clean (110)-oriented InP surface, surface P atom (bonded to 3 In, and to Hf of the adsorbate; 0.3 Å below the adsorbate-free surface's top heavy atom) beside the adsorbed product of the step Hf(NMe2)4 → Hf(NMe2)3* + NMe2*, adsorption density 0.68 nm⁻²
functional: r²SCAN on r²SCAN+rVV10 geometries
remark: the product may have lower forms
net Bader charge of the phosphorus atom in the ground state: -1.09 e
q_Bader(P) with the core hole (hole charge included): -1.03 e

InSb [F-43m, no. 216], P_Sb at the (111) intrinsic stacking fault, q = 0
functional: r²SCAN (VASP)
phosphorus Bader net charge at the nearest site to the fault plane: -0.8 e
minimum P–In separation for the site nearest the fault plane: 2.640 Å
P off-site displacement (site nearest the fault plane): 0.01 Å
Bader charge of P far from the fault: -0.8 e
minimum P–In distance far from the fault plane: 2.638 Å
off-center displacement of P far from the fault: 0.00 Å

4H-SiC [P63mc], P on Si's site next to interstitial O, 4H polytype, charge +1, on the Si site with 4 C at 1.88 to 1.89 Å and the C site with 4 Si at 1.88 to 1.90 Å, atom: P with 4 C at 1.78 to 1.82 Å, part of the defect
functional: r2SCAN meta-GGA
net Bader charge on P in the ground state: 2.42 e

P_i in amorphous Ta4N5, starting positions at the largest voids, after relaxation, mean over sites
functional: r2SCAN meta-GGA
remark: a learned potential made the glass
net Bader charge on P in the relaxed resting position: -0.66 e
volume assigned to phosphorus at rest by Bader partitioning of the charge density: 18.7 Å³
local moment on the P atom at its resting site: 0.0 μ_B
equilibrium distance between P and the closest atom: 2.20 Å